Calculated properties

BAs (F-43m), As-site O in the core of the 30° As-core Shockley partial, Burgers vector 1/6⟨112⟩, line along ⟨110⟩, glide plane (111), core structure: glide set, with its core atoms paired along the line, one defect per 13.5 Å of line; r2SCAN; distance between oxygen and its closest atom in the bulk, charge 0: 1.45 Å; q_Löwdin(O), bulk, defect charge 0: -0.42 e; m_Hirshfeld(O) in the bulk, q = 0: 0.05 Bohr magnetons; defect-induced volume change upon relaxation in the bulk, charge 0: -2.3 Å3
wurtzite GaN, Fe interstitial, charge +2, 4 unpaired electrons, no free-carrier scattering, 1e20 defects/cm³, 300 K, relaxation-time approximation; PBEsol (partly with r²SCAN force constants) + T-matrix and Boltzmann transport (remark: the same calculation in r2SCAN missed its lab check on dopants that give free carriers; the defect's scattering is probably a little low; leaves out scattering by the defect's spin or reorientation); frequency up to which the spectral thermal conductivity integrates to 50% of κ_lat: 1.7 THz; cutoff phonon mean free path for 50% accumulation of κ_lat: 1100 nm
In-Ga-O in the amorphous phase (In:Ga at. ratio 1:2), O atom (bonded to 3 Ga; 2.79 Å from the defect) at an O vacancy (charge 0; the missing O was bonded to 3 Ga; nearest metals Ga at 1.6 Å, Ga at 1.7 Å, Ga at 2.3 Å, Ga at 2.9 Å and Ga at 3.1 Å); LAK on r²SCAN geometries (remark: such values missed their lab check; a learned potential made the glass); C_Q(¹⁷O): 5.23 MHz
cubic ZnS (F-43m) with In on 6.25% of the Zn sites (1.6×10²¹ cm⁻³), periodic array of neutral dopants, at the undoped r2SCAN lattice, no spin-orbit coupling; HSE06 on r²SCAN geometries (remark: not checked against measurements); E_V(doped) − E_V(undoped) with the host cores aligned: 0.012 eV; spectral weight retained by the valence band edge: 96 %; In character at the top of the valence band: 0.8 %; VB edge exchange splitting (minority spin minus majority spin): 0.041 eV
O vacancy with one H inside, in amorphous InTaO (cation ratio In:Ta = 5:1), mean over sites, Fermi level at the conduction band minimum, against ½O2 and ½H2; r2SCAN (remark: a learned potential made the glass; not checked against measurements; single trapped electrons weren't searched, and may be lower in hybrids; at some sites another trap is over 1 eV lower); charged-state formation energy (q = -1): 5.00 eV
the reaction N2O* → NO* + N* on Ir(111) precovered with 1.9 (Cp) per nm², 1.61 nm² cell; optB88-vdW//rev-vdW-DF2 (remark: the same calculation in rev-vdW-DF2 missed its lab check on clean surfaces' barriers; the layer has a lower arrangement that the search missed; the barrier may be too high, as the path starts above the reactants' lowest state; counts from the reactant's rearranged layer; the top may be too high, as its layer is in a higher form than the reactant's; the clean surface's cell may differ in width); transition-state destabilisation relative to the clean surface, both energies referenced to the gas (positive = less stable): 0.04 eV
C on Si's site with added F near the interface of nitrided SiO2 on the polar faces of 4H-SiC, 0.7 Å into the 4H-SiC from interface 1, the Si face, (0001), of 4H-SiC against nitrided SiO2; HSE06 (remark: one site in one model; a metastable level; this method missed its lab check); position of the +3/+2 charge transition level relative to the valence-band maximum of 4H-SiC: 1.42 eV; position of the +1/0 charge transition level relative to the valence-band maximum of 4H-SiC: 1.74 eV; position of the 0/-1 charge transition level relative to the valence-band maximum of 4H-SiC: 1.44 eV
adsorbate-free Ta(110) surface, ordered monolayer of the carboxylic acid C8H8O2 (R-COOH → RCOO* + ½ H2, R = benzyl); r²SCAN+rVV10 on rev-vdW-DF2 geometries (remark: not checked against measurements; a small difference, which magnifies errors; at one density or more, a carboxylate has bent over, and binds through its carbon too); energy change per molecule added on taking the packing density from 3.72 to 4.35 per nm² (negative if energy is released): -2.7 eV; energy change per molecule added on taking the packing density from 4.35 to 5.21 per nm² (negative if energy is released): -1.4 eV
ZrB₂ (P6/mmm), vacancy-mediated migration of Na, on Zr's site, paired with a vacancy of Zr, rich limits set by the pure elements or spontaneous vacancies, ignoring other compounds; PBEsol on r²SCAN geometries (remark: the same calculation in r2SCAN missed its lab check; may not be converged with the cell's size; a lower, disordered structure isn't counted; diffusion in real samples may be far faster); Q with thermal equilibrium vacancies (Zr-rich limit): 11.22 eV; Q with thermal equilibrium vacancies (B-rich limit): 7.97 eV
amorphous GaF3, ligand transfer F* + Hacac → acac* + HF, which hands acac to a top Ga atom (originally bonded to 5 F), 1.39 nm² cell; r²SCAN+rVV10 (remark: not checked against measurements; one site of one small amorphous model; other bonds change too; the product has a lower form); ΔE_rxn (separated reactants → separated products): 0.08 eV; energy change on desorption of the gaseous product: 1.28 eV
an interstitial O2 molecule in amorphous In-Ga-Zn oxide (In:Ga:Zn = 1:4:1), at a site beside a void where it rests at charge 0 as a triplet O2 molecule, with O bonded to no metal, and O bonded to In at 2.50 Å; DD-PBE0 (remark: a learned potential made the glass; not checked against measurements, and a related check on crystals missed; one site in one model); effective U parameter (correlation energy): 0.17 eV
In-Ga-Zn oxide (amorphous, 10:1:1 metal atomic ratio), In atom (bonded to 6 O at 2.10 to 2.24 Å), defect-free, quenched sample 7; r2SCAN (remark: such values missed their lab check, which had only other elements; a learned potential made the glass); ¹¹⁵In NQCC (C_Q): 228 MHz; electric-field-gradient (EFG) asymmetry η: 0.51